DFT results

compound  symmetry  case  functional  remark  result
Au  Fm-3m  cleavage through a sheet of Ni on Au sites in the (111) plane, 3.39 Ni per nm² or 1 per 4 primitive cells of the plane, neutral cell, cut between atomic planes 2.38 Å apart  r2SCAN+rVV10 on r2SCAN geometries  not checked against measurements  ideal work of separation to form two relaxed surfaces 2.65 J/m^2
mercury-doped InAs (F-43m) with a dopant concentration of 2.8×10²⁰ atoms/cm³ (1.56% of the indium replaced)  -  periodic array of neutral dopants, at the undoped r2SCAN+rVV10 lattice, no spin-orbit coupling  TASK on r2SCAN geometries  the same calculation in HSE06 missed its lab check  optical band gap widening 0.182 eV; m*_h,opt 0.475 m0; ħω_p 0.898 eV
vapor-phase protonolysis of Al(CH₃CH(CH₃)O)(CH₃)₂ with HBr, yielding Al(CH₃)₂Br + CH₃CH(CH₃)OH  -  -  r2SCAN-D4//ωB97X-D3(BJ)  -  reaction enthalpy ΔH_r (298 K) -26.1 kJ/mol
H₃PO₄-induced splitting of GeH(SiH₃)₂-OH (SiGe model cluster) at its Ge–O bond under aqueous conditions  -  3 further explicit waters, etchant at 1 mol/L, associative path  LC-ωPBE-D3(BJ)/SMD//B3LYP-D4  this method missed its lab check; no saddle was found, so a constrained structure stands in for it  ΔG of TS2 vs. separated reactants (Ge–O cleavage, 25 °C) 8.8 kJ/mol
stepped Al(100) surface with a single Bi adatom at a close-packed step  -  -  transition-state theory on r2SCAN+rVV10  this method missed its lab check on barriers  interlayer mass-transport rate per path, hopping mechanism, downward, at 25 °C 0.00094 s⁻¹; interlayer mass-transport rate per path, hopping mechanism, downward, at 100 °C 1.0 s⁻¹; interlayer mass-transport rate per path, hopping mechanism, downward, at 250 °C 3100 s⁻¹; interlayer mass-transport rate per path, hopping mechanism, downward, at 400 °C 260000 s⁻¹
clean GaAs(110)  -  O atom (bonded to 2 O) of intact adsorbed O3, coverage 0.74 per nm²  r2SCAN ΔSCF on r2SCAN+rVV10 geometries  not checked against measurements; at best metastable, as a reacted form is lower; a bond of the surface opens  initial-state part of the O 1s shift (relative to O bonded to 2 O in gaseous O3) -4.48 eV
V_O + H near the Al₂O₃/GaN(0001) interface  -  1.1 Å into the amorphous Al2O3 from interface 1, the Ga face, (0001), of GaN against Al2O3  HISS  one site in one model; a metastable level in HSE06; includes a wider rearrangement of the stack; its depth differs with its charge; the same calculation in HSE06 missed its lab check  E_t − E_v (0/-1), GaN 3.36 eV
amorphous Ta₂O₅ with 4.7 OH/nm²  -  reaction O-Zr(NMe2)3* + H2O → O-Zr(NMe2)2(OH)* + HNMe2 (co-reactant's ligand exchange; following O-H* + Zr(NMe2)4 → O-Zr(NMe2)3* + HNMe2; the grafted Zr is bonded to two O and one OH of the surface), 1.27 nm² cell  transition-state theory on RPBE//r2SCAN+rVV10  r2SCAN+rVV10 missed its lab check on barriers; a higher saddle may lie on the way; one patch of a glass that a learned potential made; the reference surface relaxed to a lower form; the starting fragment isn't quite the equation's  base-10 logarithm of the rate constant (s⁻¹) at 300 °C, with the adsorbed state as the initial state 4.1; base-10 logarithm of the rate constant (s⁻¹) at 400 °C, with the adsorbed state as the initial state 5.3
SiO₂ on fully strained Si₀.₇₅Ge₀.₂₅(001) (a_∥ = a_Si)  -  Si dangling bond (backed by two Si and one Ge, a centre of the Pb family) near the interface, 0.9 Å into the Si0.75Ge0.25 from interface 1, total charge 0, reaction: Si-H + NH3 → Si-NH2 + H2  r2SCAN+rVV10 + transition-state theory with a kT/h prefactor  one path at one site in one model; not checked against measurements  log10(k_forward [s⁻¹]), ZPE included, at 125 °C -3.9; log10(k_forward [s⁻¹]), ZPE included, at 400 °C 3.2; log10 k_−1 (k_−1 in s⁻¹, reverse step, ZPE-corrected) at 125 °C -4.1; log10 k_−1 (k_−1 in s⁻¹, reverse step, ZPE-corrected) at 400 °C 3.1
rutile (titanium dioxide)  -  tantalum-for-titanium substitution, charge 0, spin 1/2, about C2v symmetry, nucleus: Ti with 6 O at 1.93 to 2.00 Å, 3.56 Å from the atom with the most spin, mean of 2 alike  r2SCAN on HSE06 geometries  hardly checked against measurements for such a metal; the defect's images may have set the spin's place; the orbital term is left out, and may be large; in a test radical the isotropic part was over 25% off the all-electron value  ⁴⁷Ti anisotropic hyperfine coupling b (A∥ = a + 2b) -0.39 MHz
IrO₂(110)-supported Rh_3 cluster (bare support)  -  lowest form found, unreacted with the surface  RPBE  the same calculation in r2SCAN+rVV10 missed its lab check; may include a change of the surface itself; a much lower form may have been missed; the heaped form may be barely stable, or a saddle; the thin slab distorts  energy gain per atom on clustering of isolated adatoms (positive if clustering is favorable) 0.46 eV; detachment energy of one atom to an isolated adatom 0.27 eV; E_form per atom (vs. bulk metal) 1.37 eV; average binding energy per atom of the supported cluster, free-atom reference (positive = bound) 3.62 eV
oxygen vacancy with incorporated nitrogen near the interface between amorphous SiO₂ and the amorphous InGaZnO₄ beneath it  -  2.2 Å into the amorphous InGaZnO4 from interface 2  HISS  one site in one model; the defect moves or rebonds away from this site; an unsure charge correction; a lower structure may be missing; the passivant doesn't stay bonded at the defect; includes a wider rearrangement of the stack; not checked against measurements  binding energy with respect to atomic N (positive = exothermic binding) at E_F = E_V of amorphous InGaZnO₄ 9.34 eV; E_b(N) at E_F = midgap of a-InGaZnO₄ (vs. free N atom, E_b > 0 means bound) 4.01 eV
single Cr adatom on monolayer WS₂  -  -  DFT (PBEsol)  the same calculation in r2SCAN+rVV10 missed its lab check on barriers; a closer site of lower spin may have been missed  minimum activation energy for surface diffusion by hopping 0.286 eV
diamond(111)-H, every outermost C atom singly capped by H  -  C atom (in C2H5Zn; bonded to 2 H, C and Zn) of the adsorbed product of the step C-H* + ZnEt2 → C-ZnEt* + C2H6, coverage 1.14 per nm²  HSE06 ΔSCF on r2SCAN+rVV10 geometries  its lab check passed, but had no case like this; the product may have lower forms  E_B(C 1s) (adsorbate-free surface E_vac = 0, calibrated to one experimental line) 287.94 eV; C 1s chemical shift referenced to the substrate's own C 1s line -0.29 eV
ferroelectric orthorhombic hafnia  -  oxygen–hydrogen defect pair (Oᵢ–Hᵢ), charge -1, at a 3-fold site of O, C1 symmetry, local vibrational mode: the 2nd highest of 3, a bend or wag of H across its bond to O  PBEsol at r2SCAN's lattice  -  harmonic frequency 1114 cm⁻¹
cubic Pd (palladium)  Fm3̄m  diffusion of interstitial bromine, under 1 bar of Br2, as if the solution stayed dilute and no compound formed  r2SCAN + harmonic transition-state theory  not checked against measurements; run without spin, though r2SCAN would give the crystal moments; the small cell strains the interstitial, raising its energy; the small cell strains the saddle, raising its energy; the barrier differs much at the rougher settings that chose the path  log₁₀ of the permeability Φ (atoms m⁻¹ s⁻¹) at 100 °C -41.4; log₁₀ of the permeability Φ (atoms m⁻¹ s⁻¹) at 400 °C -14.9; log₁₀ of the permeability Φ (atoms m⁻¹ s⁻¹) at 800 °C -2.6